Computed values

According to r²SCAN, Rb₃MnGa₂O₁₀H₄ in P2 has a ΔHf of -1.58 eV/atom. At the anisotropic Eliashberg theory in PBEsol level, CoLaC in P4₂/mmc shows a Tc (aniso. Eliashberg) of 0.1 K. According to r2SCAN+U+rVV10, FeCs₃I₅ in Cmmm has a calculated band gap of 2.57 eV. At the r2SCAN+rVV10 level, Ag2TiSnO6 in P2/m shows a ΔHf of -1.63 eV/atom. According to AFQMC on cohesion (against r2SCAN+rVV10), HgRb₂P in R3̄m has an AFQMC correction to E_coh of -0.13 eV/atom. According to r²SCAN, YbPaO3 in Pnma (remark: not an altermagnet, but too close in energy to one to be ranked) has a current spin polarization along the optimal direction of 0.00 %, a largest altermagnetic splitting between spin-up and spin-down bands of 0.00 eV and an average altermagnetic spin splitting of 0.000 eV. According to r²SCAN, Ta2MoN5 in P-1 has a ΔHf of -0.81 eV/atom. According to r²SCAN, the (130) surface of Fe4CoAl5 in P4/m has a work function Φ of 4.66 eV. At the r²SCAN level, La₄As₃ in I4̄3d shows a net magnetic moment μ of 0.00 μ_B/atom. According to r2SCAN+U, Ti₃ScO₆ in P1 has a maximum magnetic moment on an individual atom of 0.66 μB, a magnetization of 0.00 T and an energetic preference for ferromagnetism over the lowest-lying alternative ordering of -4 meV per magnetic atom. According to r2SCAN+U, VGd₂O₅ in P2₁/c (remark: the magnetic order is undecided) has a maximum magnetic moment on an individual atom of 6.83 μB, a magnetization of 0.74 T and an energetic preference for ferromagnetism over the lowest-lying alternative ordering of -3 meV per magnetic atom. At the r²SCAN level, ZrTi3Mn3Fe3Si2 in P3m1 shows a density of 6.33 g/cc, a cohesive energy of 4.81 eV/atom and a density of states at the Fermi level of 0.408 per eV per atom. At the r2SCAN+rVV10 level, Bi₄As₂S₃ in Pnma shows a density of 7.17 g/cc, a ΔE vs. competing phases of 29 meV per atom and a cohesive energy of 3.08 eV/atom. At the PBEsol+DMFT at 600 K with a fixed double counting, paramagnetic level, MnTc₃Re₃B₃ in P6₃mc (double counting: fixed, kelvin: 600) shows an Eg (DMFT, paramagnetic) of 0.0 eV, a DMFT mass enhancement of 1.70, a Sommerfeld coefficient γ per formula unit from DMFT of 27.4 mJ/(mol K²), a long-time local moment from DMFT of 1.40 μB and a DMFT instantaneous local magnetic moment of 2.41 μB. At the r2SCAN+rVV10 level, In₂CoTe₄ in P3̄m1 shows a shear modulus G of 15 GPa and a Young's modulus of 39 GPa. At the r²SCAN level, Zr₂GeO₂ in P1̄ shows a ΔHf of -2.54 eV/atom.